Simulation summary

Task: estimate the DD-PBE0 on HSE06 geometries result for a defect pair of N replacing O and Ga replacing In in bixbyite In2O3 (charge +2, spin 1/2, on the In site with 6 O at a mean 2.19 Å, about C1 symmetry, nucleus: In with 5 O at 2.10 to 2.17 Å, 3.04 Å from the atom with the most spin) (remark: the isotropic part lacks core polarization).
Answer: isotropic hyperfine coupling constant a_iso for ¹¹⁵In -22.5 MHz and anisotropic ¹¹⁵In hyperfine interaction constant b (A∥ = a + 2b) 3.87 MHz

Task: estimate the r²SCAN on HSE06 geometries result for a defect pair of Si replacing In and O replacing P in InP (charge +1, spin 1/2, about Cs symmetry, nucleus: In with 3 P at 2.54 to 2.56 Å, with the most spin, mean of 2 alike) (remark: this charge is never the stable one; the isotropic part lacks core polarization; in a test radical the isotropic part was over 25% off the all-electron value).
Answer: isotropic hyperfine coupling constant a_iso for ¹¹⁵In 943 MHz and anisotropic ¹¹⁵In hyperfine interaction constant b (A∥ = a + 2b) 68.9 MHz